First-principles data

a-Si₃N₄ with 4.3 NH₂/nm² and 4.3 NH/nm², reaction N-[C3H7Cl2Si]* + Hf(NMe2)4 → N-Hf(NMe2)3* + [C3H7Cl2Si]NMe2 (Hf(NMe2)4 = tetrakis(dimethylamido)hafnium) at a full inhibitor layer of trichloro(propyl)silane (bound by Si(nPr)Cl3 + H* → SiC3H7Cl2* + HCl; 2.6 per nm²), less one molecule per cell,, 1.16 nm² cell
functional: HSE06-D3(BJ)//r2SCAN+rVV10
remark: not checked against measurements; a higher saddle may lie on the way; from a constrained structure, not a true saddle; its edge-sharing tetrahedra may be unusually reactive; one patch of a glass that a learned potential made; the slab has a lower form
transition-state energy (relative to the separated reactants): 2.19 eV
activation barrier (from the adsorbed state): 2.88 eV

amorphous phase of TiO₂, reaction Ti-O + H2 → Ti-H + H-O of one molecule with one Ti-O bond, at one 1.82 Å bond picked for a low product, with the attacked Ti bonded to 5 O, and the leaving O to 2 Ti at an angle of 146° to the bond
functional: PBE0-D3(BJ) on r2SCAN+rVV10 geometries
remark: barely checked against measurements; a learned potential made the glass; other bonds change too; probably about 0.2 eV too low, to judge by coupled cluster on molecules; the search is unsure in glasses with a metal; reducing the cations instead may be far more favourable; the attacked bond doesn't fully break
transition-state energy (relative to the free gas and the empty glass): 1.29 eV
activation barrier (from the molecule's lowest state beside the bond): 0.67 eV

a-SiO₂ (4.1 OH/nm²), reaction Ru(tmm)(CO)3 → Ru(tmm)(CO)2* + CO (Ru(tmm)(CO)3 = tricarbonyl(trimethylenemethane)ruthenium) at a full inhibitor layer of butanoic acid (bound by nPrCOOH + OH* → C4H7O2* + H2O; 3.4 per nm²), 1.45 nm² cell
functional: rev-vdW-DF2//r2SCAN+rVV10
remark: not checked against measurements; an unconfirmed saddle; one patch of a glass that a learned potential made; the slab has a lower form
transition-state energy (relative to the separated reactants): 1.47 eV
activation barrier (from the adsorbed state): 2.11 eV
shift of the transition-state energy by the inhibitor (inhibited less uninhibited surface, each at its best site): 0.38 eV

a-HfO₂ (6.7 OH/nm²), reaction O-[C5H13O2Si]* + Hf(NEtMe)4 → O-Hf(NEtMe)3* + [C5H13O2Si]NEtMe* (Hf(NEtMe)4 = tetrakis(ethylmethylamido)hafnium) at a full inhibitor layer of trimethoxy(propyl)silane (bound by Si(nPr)(OMe)3 + H* → SiC5H13O2* + CH4O; 2.5 per nm²), less one molecule per cell,, 1.19 nm² cell
functional: optB88-vdW//r2SCAN+rVV10
remark: not checked against measurements; an unconfirmed saddle; one patch of a glass that a learned potential made
transition-state energy (relative to the separated reactants): 0.50 eV

a-Al₂O₃ (7.2 OH/nm²), reaction Mo(C6H6)2 → Mo(C6H6)* + C6H6, 1.11 nm² cell
functional: rev-vdW-DF2//r2SCAN+rVV10
remark: r2SCAN+rVV10 missed its lab check on barriers; a higher saddle may lie on the way; a lower path may exist; a structure isn't fully relaxed; one patch of a glass that a learned potential made; the slab has a lower form
transition-state energy (relative to the separated reactants): 1.07 eV

clean molybdenum (110) surface, reaction MoO2Cl2 → MoO2Cl2* (between the inhibitors) at a full inhibitor layer of ethanol (bound by EtOH → C2H5O* + ½ H2; 5.9 per nm²), 1.54 nm² cell
functional: r2SCAN+rVV10
remark: not checked against measurements; the inhibitors move aside, over an unknown barrier; the top may be a constrained point on the way into the layer
transition-state energy (relative to the separated reactants): -0.94 eV

clean ruthenium (0001) surface, reaction [C5H14NSi]* + Hf(NMe2)4 → NMe2* + [C5H14NSi]Hf(NMe2)3* (Hf(NMe2)4 = tetrakis(dimethylamido)hafnium) at a full inhibitor layer of (dimethylamino)trimethylsilane (bound by SiMe3(NMe2) → SiC5H14N* + ½ H2; 1.9 per nm²), 1.57 nm² cell
functional: rev-vdW-DF2//r2SCAN+rVV10
remark: not checked against measurements; from a constrained structure, not a true saddle
transition-state energy (relative to the separated reactants): 1.61 eV
activation barrier (from the adsorbed state): 2.19 eV

a-Ta₂O₅ (4.7 OH/nm²), reaction MoCl5 → MoCl4* + Cl* at a full inhibitor layer of ethanol (bound by EtOH + OH* → C2H5O* + H2O; 4.7 per nm²), 1.27 nm² cell
functional: r2SCAN+rVV10
remark: not checked against measurements; an unconfirmed saddle; one patch of a glass that a learned potential made; the slab has a lower form
transition-state energy (relative to the separated reactants): -0.36 eV
activation barrier (from the adsorbed state): 0.19 eV

clean tungsten (110) surface, reaction Hf(OtBu)4 → C16H35HfO4* + H* (by C-H scission; Hf(OtBu)4 = tetrakis(tert-butoxo)hafnium) at a full inhibitor layer of acetylacetone (enol) (bound by Hacac → C5H7O2* + ½ H2; 2.7 per nm²), less one molecule per cell,, 1.48 nm² cell
functional: rev-vdW-DF2//r2SCAN+rVV10
remark: not checked against measurements
transition-state energy (relative to the separated reactants): -0.19 eV
shift of the transition-state energy by the inhibitor (inhibited less uninhibited surface, each at its best site): 2.03 eV
reaction energy (from the separated reactants to the adsorbed products): -0.92 eV

Si₄₀C₄₄H₆₀ model of a-SiC:H at 42 at% H, reaction Si-Si + H2 → Si-H + H-Si of one molecule with one Si-Si bond, at one 2.4 Å bond picked for a low transition state, with the attacked Si bonded to 3 C and 1 Si, and the leaving Si to 3 C and 1 Si at angles of 96°, 101° and 118° to the bond
functional: r2SCAN+rVV10
remark: barely checked against measurements; the glass is a bond-switching model; other bonds change too; probably about 0.2 eV too low, to judge by coupled cluster on molecules; the highest of 2 saddles
transition-state energy (relative to the free gas and the empty glass): 1.97 eV
activation barrier (from the molecule's lowest state beside the bond): 2.08 eV

bare Cu(111), reaction HfI4 → HfI3* + I* at a full inhibitor layer of ethanol (bound by EtOH → C2H5O* + ½ H2; 4.7 per nm²), 1.48 nm² cell
functional: r2SCAN+rVV10
remark: not checked against measurements; from a constrained structure, not a true saddle; includes a rearrangement of the surface; the inhibitors move aside, over an unknown barrier
transition-state energy (relative to the separated reactants): -1.32 eV
shift of the transition-state energy by the inhibitor (inhibited less uninhibited surface, each at its best site): 1.31 eV

Si₃₂C₁₆O₄₈H₃₂ model of organosilicate glass (SiCOH) in which one bridge in four is CH₂, reaction Si-O + HBr → Si-Br + H-O of one molecule with one Si-O bond, mean over 3 typical bonds
functional: r2SCAN on r2SCAN+rVV10 geometries
remark: barely checked against measurements; the glass is a bond-switching model; probably about 0.2 eV too low, to judge by coupled cluster on molecules; at some sites the attacked bond doesn't fully break
transition-state energy (relative to the free gas and the empty glass): 1.82 eV
activation barrier (from the molecule's lowest state beside the bond): 1.46 eV

bare TiSi₂ (C54) (001), reaction HfCl4 → HfCl3* + Cl* at a full inhibitor layer of ethanol (bound by EtOH → C2H5O* + H*; 5.1 per nm²), 1.57 nm² cell
functional: r2SCAN+rVV10
remark: not checked against measurements; the inhibitors move aside, over an unknown barrier; the slab has a lower form; the top may be a constrained point on the way into the layer
transition-state energy (relative to the separated reactants): 0.14 eV
shift of the transition-state energy by the inhibitor (inhibited less uninhibited surface, each at its best site): 3.54 eV

clean TiN(100) surface, reaction MoCp2H2 → MoH2(C5H5)* + C5H5* (MoCp2H2 = bis(cyclopentadienyl)dihydridomolybdenum), 1.16 nm² cell
functional: rev-vdW-DF2//r2SCAN+rVV10
remark: r2SCAN+rVV10 missed its lab check on barriers; a higher saddle may lie on the way; crowded by its periodic images
transition-state energy (relative to the separated reactants): -1.67 eV

a-InGaZnO₄ (6.9 OH/nm²), reaction Ru(tmm)(CO)3 → Ru(tmm)(CO)2* + CO (Ru(tmm)(CO)3 = tricarbonyl(trimethylenemethane)ruthenium) at a full inhibitor layer of (dimethylamino)trimethylsilane (bound by SiMe3(NMe2) + H* → SiC3H9* + C2H7N; 3.4 per nm²), less one molecule per cell,, 1.16 nm² cell
functional: optB88-vdW//r2SCAN+rVV10
remark: not checked against measurements; from a constrained structure, not a true saddle; one patch of a glass that a learned potential made; the slab has a lower form
transition-state energy (relative to the separated reactants): 1.65 eV
activation barrier (from the adsorbed state): 2.41 eV
shift of the transition-state energy by the inhibitor (inhibited less uninhibited surface, each at its best site): 1.09 eV